{"formula": "CsCdBiBr6", "sg": "P312", "case": "In substituting for Cd, 1 in 6", "xc": "AM05", "net spin moment of the cell [μB]": 1, "largest spin moment on one atom [μB]": 0.393}
{"formula": "MnP-type PtGe", "sg": "Pnma", "case": "(110) surface, 9.4 Å film", "experiment": "bulk PtGe (B31, Pnma): band gap 0 eV (a metal, no gap)", "xc": "DFT-HSE06", "calculated band gap [eV]": 0.00}
{"formula": "TaW4N5", "sg": "P-6m2", "case": "neutral N vacancy (site 3 of 3), 40-atom cell", "xc": "DFT-HSE06", "density of states within about 0.4 eV of the Fermi level [states/eV per atom]": 0.340}
{"formula": "Ta2CSb2", "sg": "R-3m", "case": "Nb dopant on a Ta site, 1 in 14", "xc": "r2SCAN+D3(BJ)", "lattice constant a [Å]": 3.232, "lattice constant c [Å]": 32.18, "mean distance from the doped site to its 3 nearest neighbours [Å]": 2.217, "change in volume per atom [%]": 0.089}
{"formula": "ordered Sn0.125Si0.375Ge0.5", "sg": "Pm", "case": "neutral Sn vacancy (site 2 of 2), 32-atom cell", "xc": "TPSS", "calculated gap between filled and empty levels [eV]": 0.000}
{"formula": "NiAg8In5", "sg": "Amm2", "xc": "PBEsol+DMFT", "largest lasting moment of a d shell in the paramagnet [μB]": 0.181, "largest instantaneous moment of a d shell [μB]": 0.987}
{"formula": "FeRh2S4", "sg": "I41/amd", "xc": "WC", "density of states within about 0.4 eV of the Fermi level [states/eV per atom]": 0.563}
{"formula": "Co3Cu4Al7", "sg": "P4/mmm", "case": "Zn dopant on an Al site (site 1 of 4), 14.3% Zn", "xc": "DFT-r2SCAN", "density of states within about 0.4 eV of the Fermi level [states/eV per atom]": 0.249, "spin polarisation near the Fermi level [%]": 11.60, "net spin moment of the cell [μB]": 1.093, "largest spin moment on one atom [μB]": 0.838}